First-principles data

When SrGa2GeO6 (space group C2/m) is calculated with r2SCAN meta-GGA, the net moment is 0.00 μB per atom.

When CsCl-type TiFe is calculated with GGA-PBEsol, the resistivity at 300 K of a square wire 8 nm wide is 33.9 μΩ cm.

We ran r²SCAN+rVV10 on Tl2AcAgTe3 (space group R3m) and found that its static permittivity is 19.4.

When Cs3K2ThP3 (space group C2/m) is calculated with r²SCAN+rVV10, the volume is 38.4 Å³ per atom.